Calculated properties

formula & space group & theory & remark & result \\
\hline
Sc3Al2 & P4_2/mnm, no. 136 & DFT (r2SCAN) & - & stiffness matrix element C11 132 GPa; stiffness matrix element C12 52.0 GPa; stiffness matrix element C13 47.1 GPa; stiffness matrix element C33 134 GPa; stiffness matrix element C44 63.3 GPa; stiffness matrix element C66 64.6 GPa \\
Tb4SiBr6 & Pbam, no. 55 & r2SCAN+rVV10 & - & stiffness matrix element C44 10.2 GPa; stiffness matrix element C55 8.4 GPa; stiffness matrix element C66 27.4 GPa \\
Sc2WMn3 & C2/m, no. 12 & DFT (r2SCAN) & - & stiffness matrix element C46 10.3 GPa \\
cesium hydride & Cmcm, no. 63 & r2SCAN+rVV10 & elastically unstable & stiffness matrix element C44 11.4 GPa; stiffness matrix element C55 11.4 GPa; stiffness matrix element C66 -0.8 GPa \\
La4Si2O7Se3 & I4_1/amd, no. 141 & DFT (r2SCAN) & - & stiffness matrix element C11 185 GPa; stiffness matrix element C12 71.1 GPa; stiffness matrix element C13 66.0 GPa; stiffness matrix element C33 174 GPa; stiffness matrix element C44 36.8 GPa; stiffness matrix element C66 52.7 GPa \\
Ba2AuSb & Fm-3m & r2SCAN+rVV10 & - & stiffness matrix element C11 70.1 GPa; stiffness matrix element C12 20.2 GPa; stiffness matrix element C44 16.5 GPa \\
Ag2FeSiS4 & Pc & DFT (r2SCAN) & - & stiffness matrix element C11 112 GPa; stiffness matrix element C12 50.9 GPa; stiffness matrix element C13 50.7 GPa; stiffness matrix element C22 87.2 GPa; stiffness matrix element C23 52.7 GPa; stiffness matrix element C33 88.0 GPa \\
PdTeSe4 & C2/m, no. 12 & r2SCAN+rVV10 & - & stiffness matrix element C44 34.6 GPa; stiffness matrix element C55 20.9 GPa; stiffness matrix element C66 16.2 GPa; stiffness matrix element C15 -0.9 GPa; stiffness matrix element C25 13.6 GPa; stiffness matrix element C35 16.2 GPa \\
CuAlSeS & Cc, no. 9 & DFT (r2SCAN) & - & stiffness matrix element C46 0.3 GPa \\
Zr3ZnN & Cmcm, no. 63 & DFT (r2SCAN) & - & stiffness matrix element C11 271 GPa; stiffness matrix element C12 102 GPa; stiffness matrix element C13 76.1 GPa; stiffness matrix element C22 207 GPa; stiffness matrix element C23 89.4 GPa; stiffness matrix element C33 263 GPa \\
Sc2Mo2C3 & C2/m & DFT (r2SCAN) & - & stiffness matrix element C11 290 GPa; stiffness matrix element C12 82.9 GPa; stiffness matrix element C13 140 GPa; stiffness matrix element C22 335 GPa; stiffness matrix element C23 73.6 GPa; stiffness matrix element C33 399 GPa \\
Sc2Co6B & I4/mmm & DFT (r2SCAN) & - & stiffness matrix element C11 265 GPa; stiffness matrix element C12 140 GPa; stiffness matrix element C13 97.1 GPa; stiffness matrix element C33 226 GPa; stiffness matrix element C44 85.8 GPa; stiffness matrix element C66 34.3 GPa \\